First-principles data

At the LDA + Kubo-Greenwood on PBEsol geometries level, randomly located carbon vacancy defects (V_C) in C1 Ti1 (Fm-3m) (C-site fraction 12%, overall site fraction 5.8/100, no phonons, direction-averaged) (remark: not checked against measurements) shows a residual resistivity ρ_0 of 200 uOhm cm and a ratio of residual resistivity ρ_0 to defect content of 35 μΩ cm per % of sites.
According to LDA + Kubo-Greenwood on PBEsol geometries, O randomly substituted for N in N1 Ti1 (Fm-3m) (N-site fraction 24%, overall site fraction 12.0/100, no phonons, direction-averaged) (remark: not checked against measurements) has a residual resistivity ρ_0 of 34.8 uOhm cm and a ratio of residual resistivity ρ_0 to defect content of 2.9 μΩ cm per % of sites.
According to r2SCAN + Kubo-Greenwood on PBEsol geometries, randomly placed Sc atoms on Si sites in ScSi (Cmcm) (6.2 per 100 lattice sites, or 12% of the Si sites, atoms at rest, averaged over directions) (remark: not checked against measurements) has a residual resistivity ρ_0 of 162 uOhm cm and a ratio of residual resistivity ρ_0 to defect content of 26 μΩ cm per % of sites.
At the PBEsol + Kubo-Greenwood level, randomly located molybdenum vacancy defects (V_Mo) in Mo2 N1 (I4_1/amd) (Mo-site fraction 18%, overall site fraction 12.0/100, no phonons, direction-averaged) (remark: not checked against measurements; the perfect host distorts too; even the perfect host changes shape in PBEsol, so it may not keep this structure) shows a residual resistivity ρ_0 of 171 uOhm cm and a ratio of residual resistivity ρ_0 to defect content of 14 μΩ cm per % of sites.
At the LDA + Kubo-Greenwood on PBEsol geometries level, O randomly substituted for N in Hf1 N1 (Fm-3m) (N-site fraction 24%, overall site fraction 12.0/100, no phonons, direction-averaged) (remark: not checked against measurements) shows a residual resistivity ρ_0 of 22.8 uOhm cm and a ratio of residual resistivity ρ_0 to defect content of 1.9 μΩ cm per % of sites.
At the PBEsol + Kubo-Greenwood level, randomly placed V vacancies in VSi2 (P6222) (3.2 per 100 lattice sites, or 10% of the V sites, atoms at rest, averaged over directions) (remark: not checked against measurements; the host has few or slow carriers, so it may be off severalfold) shows a residual resistivity ρ_0 of 195 uOhm cm and a ratio of residual resistivity ρ_0 to defect content of 61 μΩ cm per % of sites.
At the LDA + Kubo-Greenwood on PBEsol geometries level, amorphous PtAl (a-PtAl) (liquid-quenched, without atomic vibrations) (remark: the same calculation in r2SCAN missed its lab check on glasses; a learned potential made the glass) shows a residual resistivity of 130 uOhm cm.
At the LDA + Kubo-Greenwood on PBEsol geometries level, randomly located scandium vacancy defects (V_Sc) in Al3 Sc1 (Pm-3m) (Sc-site fraction 12%, overall site fraction 2.9/100, no phonons, direction-averaged) (remark: not checked against measurements) shows a residual resistivity ρ_0 of 34.6 uOhm cm and a ratio of residual resistivity ρ_0 to defect content of 12 μΩ cm per % of sites.
According to LDA + Kubo-Greenwood on PBEsol geometries, antisite disorder in Al2Lu (Fd-3m) (long-range order parameter 0.76, where 1 is ordered and 0 random, atoms at rest, averaged over directions) (remark: not checked against measurements) has a residual resistivity ρ_0 of 117 uOhm cm.
At the r2SCAN + Kubo-Greenwood on PBEsol geometries level, Al randomly substituted for Cu in Al1 Cu3 (Pmmn) (Cu-site fraction 8%, overall site fraction 6.2/100, no phonons, direction-averaged) (remark: not checked against measurements) shows a residual resistivity ρ_0 of 11.2 uOhm cm and a ratio of residual resistivity ρ_0 to defect content of 1.8 μΩ cm per % of sites.
At the PBEsol + Kubo-Greenwood level, Si randomly substituted for Ru in Ru1 Si1 (Pm-3m) (Ru-site fraction 12%, overall site fraction 6.1/100, no phonons, direction-averaged) (remark: not checked against measurements; many defects may have changed form on relaxing; not fully relaxed) shows a residual resistivity ρ_0 of 89.6 uOhm cm and a ratio of residual resistivity ρ_0 to defect content of 15 μΩ cm per % of sites.
At the PBEsol + Kubo-Greenwood level, randomly distributed H interstitials in Co (P6_3/mmc) (12.0 defects per 100 lattice sites, initialized ferromagnetically, no phonons, orientationally averaged, Mott two-current model without spin mixing) (remark: not checked against measurements; the extrapolation to zero broadening is over 20% unsure; spin mixing could raise it; functionals differ widely on it) shows a residual resistivity ρ_0 of 9.4 uOhm cm and a ratio of residual resistivity ρ_0 to defect content of 0.78 μΩ cm per % of sites.
According to r2SCAN + Kubo-Greenwood on PBEsol geometries, Mo randomly substituted for Ta in C1 Ta1 (Fm-3m) (Ta-site fraction 6%, overall site fraction 2.9/100, no phonons, direction-averaged) (remark: not checked against measurements) has a residual resistivity ρ_0 of 14.4 uOhm cm and a ratio of residual resistivity ρ_0 to defect content of 5.0 μΩ cm per % of sites.
According to PBEsol + Kubo-Greenwood, randomly placed interstitial O atoms in Ta (Im-3m) (6.0 per 100 lattice sites, atoms at rest, averaged over directions) (remark: not checked against measurements) has a residual resistivity ρ_0 of 28.6 uOhm cm and a ratio of residual resistivity ρ_0 to defect content of 4.8 μΩ cm per % of sites.
According to r2SCAN + Kubo-Greenwood on PBEsol geometries, Si randomly substituted for Ti in Si2 Ti1 (Cmcm) (Ti-site fraction 18%, overall site fraction 6.1/100, no phonons, direction-averaged) (remark: not checked against measurements; many defects may have changed form on relaxing) has a residual resistivity ρ_0 of 145 uOhm cm and a ratio of residual resistivity ρ_0 to defect content of 24 μΩ cm per % of sites.
According to PBEsol + Kubo-Greenwood, randomly distributed H interstitials in Cu (Fm-3m) (concentration of 12.0 per 100 host sites, no thermal vibrations, isotropic average) (remark: not checked against measurements) has a residual resistivity ρ_0 of 13.1 uOhm cm and a ratio of residual resistivity ρ_0 to defect content of 1.1 μΩ cm per % of sites.